{"formula": "Ti₂CdNiO₆", "sg": "R3, No. 146", "case": "using the NiZnTi₂O₆ cell parameters", "xc": "PW91", "net spin moment [μB/atom]": 0.2}
{"formula": "In₂Mn₃Re₃C₂", "sg": "P4̄m2, No. 115", "case": "(001) biaxial strain, ε = -1.5%", "xc": "SCAN", "remark": "not the ground state", "net spin moment [μB/atom]": 0.9}